Computed values

When rhombohedral TlAgNa2Cl6 [R3, #146] is calculated with GAM (remark: doubtful), the hole mass (harmonic mean over directions) is 2.730 m_e.
We ran DFT-PBEsol on KInH2 [Cmcm] (remark: doubtful) and found that its hole mass (harmonic mean over directions) is 0.158 m_e.
When rhombohedral Zn4MgSeTe4 [R3m, #160] is calculated with AM05, the hole mass (harmonic mean over directions) is 0.226 m_e.
We ran DFT-PBEsol on CsMg4Sb3 [P4/mmm] and found that its hole mass (harmonic mean over directions) is 0.765 m_e, its shear modulus (Hill average) is 15.42 GPa, its Young's modulus (Hill average) is 37.84 GPa, its elastic constant C11 is 60.38 GPa and its elastic constant C12 is 10.21 GPa.
We ran HISS on Mg4GeSe3S2 [Cm] and found that its hole mass (harmonic mean over directions) is 0.183 m_e, its highest zone-centre vibration of the computed cell is 268.1 cm⁻¹ and its energy of mixing from Mg4GeS5 and Mg4GeSe5 in the I4 structure is 10.57 meV/atom.
When Be3CdTe4 [Cm] is calculated with DFT-r2SCAN, the hole mass (harmonic mean over directions) is 0.391 m_e, the shear modulus (Hill average) is 28.92 GPa, the Young's modulus (Hill average) is 73.35 GPa, the highest zone-centre vibration of the computed cell is 477.0 cm⁻¹, the energy of mixing from CdTe and BeTe in the P63mc structure is 69.07 meV/atom and the Poisson's ratio (Hill average) is 0.268.
When orthorhombic CdZnLa2Cs2S6 [Amm2, #38] is calculated with r2SCAN+D4 (remark: doubtful), the hole mass (harmonic mean over directions) is 0.949 m_e.
When Cd2Zn3Te5 [I-4m2] is calculated with DFT-PBEsol, the hole mass (harmonic mean over directions) is 0.166 m_e, the shear modulus (Hill average) is 19.12 GPa, the Young's modulus (Hill average) is 50.42 GPa, the elastic constant C11 is 76.36 GPa and the elastic constant C12 is 23.88 GPa.